Simulation summary

RPBE gives tin nitride (Sn3N4) (P31c) a calculated smallest direct gap of 0.423 eV. In experiments on Sn3N4 (γ, spinel, Fd-3m), the band gap is 1.55 eV.
r2SCAN meta-GGA predicts that MgZn2Te3 (Cm) has a lattice constant a of 16.36 Å, a lattice constant b of 4.393 Å, a lattice constant c of 10.52 Å, a density of 4.913 g/cm³, a mean distance to the nearest neighbour of 2.672 Å and a β of the conventional cell of 105.9 °.
HSE06@PBE predicts that Zn2SnGeO6 (C2/m) (+2% uniaxial strain along [001]) has a calculated band gap of 3.21 eV.
HSE06@PBE gives Ag3SI (R32) a calculated band gap of 1.24 eV. In experiments on Ag3SI (β, Pm-3m), the optical gap is 1.11 eV (298 K, annealed, photoacoustic spectroscopy).
HSE06@PBE gives Au2SiS3 (Cc) a calculated band gap of 2.21 eV.
DFT-LDA predicts that AgSnN (P63mc) has a density of states within about 0.2 eV of the Fermi level of 0.055 states/eV per atom.
MACE-MPA-0 (machine-learned potential) predicts that MnFePdNi5 (Immm) ((010) biaxial strain, ε = +2.4%) has an energy relative to the unstrained cell of 15.37 meV/atom and a mean in-plane stress, positive in tension of 8.245 GPa.
GGA-PBEsol predicts that VNbO4 (I-4m2) (in the ferromagnetic phase) has a volume of 11.9 Å³ per atom.